vdW-DF-cx gives Bi substituting for Ga in chalcopyrite CuGaTe2 (I-42d) (1 in 8) (remark: doubtful: it includes the strain energy of another functional's geometry) an energy of substitution of 1.41 eV. DFT (PBEsol) predicts that Cd_Al (4-fold site) in Al2 Ca1 O6 Si1 (No. 9) (on 1 of 8 sublattice sites) has an energy of substitution of 8.01 eV. DFT-LDA predicts that Li substituting for Ga (site 1 of 2) in BaSrGa2Al2 (P4mm) (1 in 8) (remark: doubtful: it includes the strain energy of another functional's geometry) has an energy of substitution of 1.45 eV. optPBE-vdW predicts that C substituting for N (next to 1 Al) in In3AlN3P (P3m1) (1 in 12) (remark: doubtful: it includes the strain energy of another functional's geometry) has an energy of substitution of 2.22 eV. DFT (PBEsol) predicts that Zr_Ca in CaMgNiGe2 (calcium magnesium nickel germanide) (No. 119) (on 1 of 5 sublattice sites) has an energy of substitution of 0.15 eV. DFT (PBEsol) gives Zr substituting for Sc in Fr2RbScF6 (Fm-3m) (1 in 4) an energy of substitution of 2.85 eV. r2SCAN meta-GGA predicts that Pd substituting for Rh in NbRhNi2 (Pmmn) (1 in 8) has an energy of substitution of 0.41 eV. HSE06 hybrid DFT gives Bi_Ti in hexagonal titanium diboride (on 1 of 8 sublattice sites) an energy of substitution of 10.87 eV. PET-OMat-S (machine-learned potential) gives Au_Pt in LaIr3Pt2 intermetallic (No. 191) (on 1 of 12 sublattice sites) an energy of substitution of 0.55 eV. HSE06 hybrid DFT predicts that Hf_Sc in Bi1 P1 Sc2 (No. 166) (on 1 of 14 sublattice sites) has an energy of substitution of 0.86 eV. r2SCAN meta-GGA gives Al_Zn in Mg3Cd2ZnS6 (magnesium cadmium zinc sulfide) (No. 156) (on 1 of 4 sublattice sites) an energy of substitution of 0.83 eV. DFT (PBEsol) gives P substituting for As in InAsS4 (I-4) (1 in 5) an energy of substitution of -1.13 eV. HSE06 hybrid DFT gives As_Ti in delta′-dititanium nitride (on 1 of 20 sublattice sites) an energy of substitution of 3.45 eV. HSE06 hybrid DFT predicts that Ag_Ir (site 1 of 3) in Ta3Ir5 intermetallic (No. 65) (on 1 of 20 sublattice sites) has an energy of substitution of 2.26 eV. HSE06 hybrid DFT gives Pd_Hf in cubic hafnium(IV) nitride (No. 220) (on 1 of 12 sublattice sites) an energy of substitution of 8.86 eV. DFT (PBEsol) gives Au_Nb in lithium orthoniobate (No. 217) (on 1 of 4 sublattice sites) an energy of substitution of 10.52 eV. BEEF-vdW predicts that Zr_Ti in TiTaCr4 intermetallic (No. 216) (on 1 of 4 sublattice sites) has an energy of substitution of 0.35 eV. DFT (PBEsol) predicts that P_Si (site 5 of 5) in Ge2 Si5 Sn5 (No. 156) (on 1 of 15 sublattice sites) has an energy of substitution of 0.34 eV. HSE06 hybrid DFT gives P_Ta in Mn2Ta2O7 (manganese tantalum oxide) (No. 12) (on 1 of 6 sublattice sites) (remark: not the ground state) an energy of substitution of 1.70 eV. N12 predicts that In substituting for Ge in GeSi5 (P2) (1 in 8) (remark: doubtful: it includes the strain energy of another functional's geometry) has an energy of substitution of 1.54 eV. r2SCAN meta-GGA gives Sn_Si in magnesium metasilicate post-perovskite (on 1 of 12 sublattice sites) an energy of substitution of 4.25 eV. HSE06 hybrid DFT gives Hf substituting for V in VRh3 (Pm-3m) (1 in 8) an energy of substitution of -1.61 eV. r²SCAN+SOC gives Cd_Al (next to 3 Ag and 9 Al) in AgAl intermetallic (No. 166) (on 1 of 16 sublattice sites) (remark: doubtful: it includes the strain energy of another functional's geometry) an energy of substitution of 0.57 eV. DFT (PBEsol) predicts that Ge substituting for N in La4NS3Cl3 (P63mc) (1 in 4) has an energy of substitution of 6.26 eV. DFT-LDA predicts that Ge_In (site 4 of 6) in In6AlSb7 (indium aluminum antimonide) (No. 8) (on 1 of 18 sublattice sites) (remark: doubtful: it includes the strain energy of another functional's geometry) has an energy of substitution of 1.03 eV. DFT (PBEsol) predicts that In_Al in MoCuAl4 intermetallic (No. 139) (on 1 of 16 sublattice sites) has an energy of substitution of 0.49 eV. DFT (PBEsol) gives Sb_P (next to 3 Ru and 6 Zr) in zirconium ruthenium phosphide (No. 157) (on 1 of 9 sublattice sites) an energy of substitution of 2.27 eV. r2SCAN meta-GGA predicts that N_O in Y2BiO2 (yttrium bismuth oxide) (No. 139) (on 1 of 10 sublattice sites) has an energy of substitution of 4.28 eV. r2SCAN meta-GGA gives Cr substituting for Cu in stannite Cu2HgSnSe4 (I-42m) (1 in 8) an energy of substitution of 0.15 eV. vdW-DF3-opt2 predicts that Cl substituting for N in SiN2 (Pa-3) (1 in 16) has an energy of substitution of 6.62 eV. r2SCAN meta-GGA gives Hg_Al (3-fold site) in nickel trialuminide (No. 62) (on 1 of 24 sublattice sites) an energy of substitution of 1.31 eV. DFT (PBEsol) gives Se substituting for Ga in AgGaTe2 (I-42d) (1 in 8) an energy of substitution of 2.21 eV.